Computed values

Rb2AgAuH6 (space group I4/mmm), (100) surface, 11.7 Å film by HISS => ionization energy 5.49 eV